Calculations on Cu2SO3 in P2_1/c (+1.6% biaxial strain in the (010) plane, other dimensions held) with PBEsol yield a CBM effective mass of 1.86 m_0.

With r2SCAN, we obtain for MgZn4O5 in Immm a CBM effective mass of 0.24 m_0.

Calculations on SiGe in P-6m2 (+1.5% biaxial strain in the (10-10) plane, other dimensions held) with r2SCAN yield a CBM effective mass of 0.34 m_0.

Calculations on Rb2MgMnF6 in Fm-3m (spins ferromagnetic) with r2SCAN yield a CBM effective mass of 0.48 m_0.

Calculations on CB4Cl6O in R3m with LDA (remark: doubtful: the result may have an error that comes from the set-up or the analysis) yield a CBM effective mass of 1.90 m_0.

With PBEsol, we obtain for Ag2AlBiO4 in P2/m a CBM effective mass of 0.62 m_0.

Calculations on CsGeSb in P6_3mc with r2SCAN yield a CBM effective mass of 0.25 m_0.

Calculations on Si2H8N2 in P21/c with PBEsol+D3(BJ) yield a CBM effective mass of 0.67 m_0.

Calculations on C2H4O2SSe in Pc with HSE06+D3 yield a CBM effective mass of 1.08 m_0.

With PBEsol, we obtain for Mg3Zn3S5Se in P1 a CBM effective mass of 0.20 m_0.

With HSE06, we obtain for Pb2LiCuS2F2 in P-4m2 a CBM effective mass of 0.37 m_0.

Calculations on C14H6Br2O2 in P-1 (at 8 GPa) with HSE06+D3(BJ) (remark: doubtful: the cell isn't fully relaxed) yield a CBM effective mass of 1.46 m_0.